Q: What does DFT-LDA give for monoclinic P21/c HfO2 with 6.25% cation-site Ba doping and 3.12% of O sites vacant for charge compensation (polar-phase (001) in-plane lattice, ε∥ = 0%, this phase in its lowest-energy epitaxial orientation, single quasirandom Hf30Ba2O62 supercell) (remark: not checked against measurements)?
A: The ΔE relative to the polar Pca2_1 film is 23.7 meV per formula unit.

Q: What does DFT-LDA give for monoclinic P21/c Hf0.5Zr0.5O2 with 6.25% cation-site Ca doping and 3.12% of O sites vacant for charge compensation (polar-phase (111) in-plane lattice, ε∥ = +2%, this phase in its lowest-energy epitaxial orientation, single quasirandom Hf15Zr15Ca2O62 supercell) (remark: not checked against measurements)?
A: The ΔE relative to the polar Pca2_1 film is -3.3 meV per formula unit.

Task: estimate the r2SCAN meta-GGA result for non-polar orthorhombic (Pbcn) Hf0.5Zr0.5O2 with Ti on 12.5% of the cation sites (clamped to the polar phase's (001) plane at -2% biaxial strain, in its own lowest orientation, one quasi-random Hf14Zr14Ti4O64 cell) (remark: not checked against measurements).
Answer: ΔE relative to the polar Pca2_1 film -27.3 meV per formula unit

Q: What does DFT-LDA give for Ti-substituted ZrO2 (monoclinic, P21/c) with a Ti cation fraction of 12.5% (polar-phase (111) in-plane lattice, ε∥ = 0%, this phase in its lowest-energy epitaxial orientation, single quasirandom Zr28Ti4O64 supercell) (remark: not checked against measurements; the monoclinic phase is strongly distorted)?
A: The ΔE relative to the polar Pca2_1 film is 38.6 meV per formula unit.

Task: estimate the r2SCAN meta-GGA result for La,Ta co-doped antipolar orthorhombic Pbca Hf0.5Zr0.5O2 with 6.25% La and 6.25% Ta on the cation sites (polar-phase (001) in-plane lattice, ε∥ = +2%, this phase in its lowest-energy epitaxial orientation, single quasirandom Hf14Zr14La2Ta2O64 supercell) (remark: not checked against measurements).
Answer: ΔE relative to the polar Pca2_1 film -8.0 meV per formula unit

Q: What does r2SCAN+rVV10 give for ZrO2, polar orthorhombic phase (Pca21) (+3% biaxial strain relative to the polar phase's (011) plane, lowest-energy orientation for this phase) (remark: not checked against measurements)?
A: The ΔE relative to the polar Pca2_1 film is 0.0 meV per formula unit.

Q: What does HSE06 on r2SCAN+rVV10 geometries give for beryllium-doped tetragonal ZrO2 (space group P42/nmc) with Be on 3.12% of its cation sites and compensating vacancies on 1.56% of its O sites (polar-phase (111) in-plane lattice, ε∥ = +2%, this phase in its lowest-energy epitaxial orientation, single quasirandom Zr31BeO63 supercell) (remark: the same calculation in r2SCAN+rVV10 missed its lab check; the tetragonal cell is distorted, and is tetragonal only on average)?
A: The ΔE relative to the polar Pca2_1 film is -9.4 meV per formula unit.

Task: estimate the r2SCAN meta-GGA result for monoclinic Hf0.5Zr0.5O2 (P21/c) (polar-phase (101) in-plane lattice, ε∥ = +3%, this phase in its lowest-energy epitaxial orientation, single quasirandom Hf16Zr16O64 supercell) (remark: not checked against measurements).
Answer: ΔE relative to the polar Pca2_1 film -57.7 meV per formula unit